gaseous CpH⁺, doublet, cation of: cyclopentadiene by ωB97X-D3(BJ) => lowest net charge of one CH group from Hirshfeld population analysis 0.16 e, most positive Hirshfeld charge on a single CH group 0.23 e, net Hirshfeld charge on the CH2 fragment 0.20 e, lowest spin population on any one CH group from Hirshfeld analysis 0.1, highest Hirshfeld spin population on one CH group 0.38, Hirshfeld spin population on the CH2 group 0.05
gaseous furan⁺, doublet, cation of: furan by ωB97X-D3(BJ) => lowest net charge of one CH group from Hirshfeld population analysis 0.15 e, most positive Hirshfeld charge on a single CH group 0.35 e, O partial atomic charge (Hirshfeld) -0.01 e, lowest spin population on any one CH group from Hirshfeld analysis 0.1, highest Hirshfeld spin population on one CH group 0.40, O Hirshfeld spin population 0.02